Zr3HfN4 in P-3m1, P-3m1-type order, 25% pairs of dissimilar atoms | PET-OMAD-S (machine-learned potential) | G_VRH: 147.2 GPa | polycrystalline Young's modulus (Hill): 364.0 GPa | maximum zone-centre vibrational frequency of the computational cell: 633.8 1/cm | energy relative to the P-6m2 ordering: 0.029 meV atom⁻¹